## InTiSBr5 (P2/m), orbitals: Br In S Ti
r²SCAN+rVV10 results
share of In p at the bottom of a free layer's empty states: 0.0 %
share of S s at the bottom of a free layer's empty states: 0.0 %
share of S p at the bottom of a free layer's empty states: 0.0 %
share of Ti s at the bottom of a free layer's empty states: 0.0 %
share of Ti d at the bottom of a free layer's empty states: 85 %